Cu3Se2O6Cl2 (C2/m) by HSE06 -> calculated lowest direct bandgap 3.43 eV
Sr2MgZn2Sn2(PO4)4 (P1) by r2SCAN -> calculated lowest direct bandgap 2.33 eV, calculated electronic band gap E_g with SOC included 2.14 eV
Mn2La2O3Se2 (I4/mmm) by HSE06 -> calculated lowest direct bandgap 3.01 eV
Fe(AsF3)2(AsF6)2 (P21/c) by HSE06 -> calculated lowest direct bandgap 4.10 eV
ZrHgF6 (Fm-3m) by HSE06 -> calculated lowest direct bandgap 6.57 eV, calculated electronic band gap E_g with SOC included 5.85 eV, calculated lowest direct bandgap including spin-orbit interaction 6.39 eV
AuCsF4 (Immm) by HSE06 -> calculated lowest direct bandgap 4.75 eV, calculated electronic band gap E_g with SOC included 4.43 eV, calculated lowest direct bandgap including spin-orbit interaction 4.63 eV
HgCuH2F6 (P21/c) by r²SCAN+U -> calculated lowest direct bandgap 2.92 eV, calculated electronic band gap E_g with SOC included 2.77 eV
PCl7 (P-421m) by HSE06 -> calculated lowest direct bandgap 3.92 eV, calculated electronic band gap E_g with SOC included 3.84 eV
Li2Nb(PO4)2 (Pnnm) by HSE06 -> calculated lowest direct bandgap 2.26 eV
TlGeS2 (Pnma) by HSE06 -> calculated lowest direct bandgap 2.21 eV, calculated electronic band gap E_g with SOC included 2.01 eV, calculated lowest direct bandgap including spin-orbit interaction 2.12 eV
PdF4 (Fdd2) by GW (G0W0 from r²SCAN) -> calculated lowest direct bandgap 3.35 eV, Z(VBM) 0.65, renormalisation factor Z at the conduction-band minimum 0.69, calculated electronic band gap E_g with SOC included 3.35 eV, calculated lowest direct bandgap including spin-orbit interaction 3.35 eV
GaPbLiF6 (P312) by HSE06 -> calculated lowest direct bandgap 6.69 eV, calculated electronic band gap E_g with SOC included 5.81 eV, calculated lowest direct bandgap including spin-orbit interaction 5.81 eV